Calculated properties

Q: What does B3LYP-D4/C-PCM with no outer waters give for [VOF5]2− in water (S = 0 state in an octahedral environment)?
A: The minimum vanadium-to-fluorine bond distance is 1.851 angstrom, the max. V-F bond distance is 2.023 angstrom and the bond distance between vanadium and the oxo oxygen is 1.598 angstrom.

Task: estimate the B3LYP-D4/C-PCM with no outer waters result for aqueous [VO2F2(OH)]²⁻ (trigonal bipyramidal, singlet).
Answer: minimum vanadium-to-fluorine bond distance 1.902 angstrom, max. V-F bond distance 1.932 angstrom, bond distance between vanadium and the oxo oxygen 1.641 angstrom and V–O distance to the hydroxido ligand 1.929 angstrom